Computed values

GGA-PBEsol run on K2MnCl6 (space group Fm-3m) finished: heat of formation = -1.5 eV/atom
optB86b-vdW run on BaCaCu2Si2 (space group P-3m1) finished: near-Fermi-level density of states (DOS, window half-width ≈ 0.4 eV) = 0.605 states/eV per atom
HSE06 hybrid DFT run on TlCl(001) surface (space group Fm-3m), 9.5 Å thick film finished: computed bandgap = 3.7 eV [lab value: bulk TlCl (CsCl structure, Pm-3m): band gap = 3.25 eV (4.2 K, indirect, X6+ to R6-)]
r2SCAN meta-GGA run on LaSnBi2 (space group P4/mmm) finished: near-Fermi-level density of states (DOS, window half-width ≈ 0.4 eV) = 0.601 states/eV per atom
DFT-LDA run on Rb2AsP2 (space group Fmmm), neutral Rb vacancy (8-fold site), pure-element reservoirs, 50-atom supercell (remark: doubtful: it includes the strain energy of another functional's geometry) finished: E_f = 1.8 eV
rVV10 run on TaSn2S4Se2 (space group P1), neutral Sn vacancy (next to 3 S and 3 Se), 36-atom cell finished: near-Fermi-level density of states (DOS, window half-width ≈ 0.4 eV) = 0.228 states/eV per atom
DFT-LDA run on Ca3GeN3 (space group R-3) finished: computed bandgap = 0.6 eV
GGA-PBEsol run on Ta5Nb2, (101) film, about 10 Å thick ({710} on the underlying cubic axes), with Ti for the outermost Ta finished: average distance from each atom to its closest neighbor = 2.744 Å, thickness excluding van der Waals radii = 8.881 Å, nearest-neighbour distance from a substitution site to the rest of the slab = 2.696 Å
rev-vdW-DF2 run on SnSbAs2 (space group R3m) finished: near-Fermi-level density of states (DOS, window half-width ≈ 0.4 eV) = 0.420 states/eV per atom
r2SCAN meta-GGA run on Fe3Ge (space group Fm-3m), Sb substituting for Fe (next to 8 Fe), 1 in 24 finished: substitutional energy = 2.8 eV
HSE06 hybrid DFT run on Mg5Bi(10-10) surface (space group P-62m), 4.8 Å thick film finished: work function φ = 3.6 eV
GGA-PBEsol run on Mg4IrPtAl2 (space group P-6m2) finished: heat of formation = -0.6 eV/atom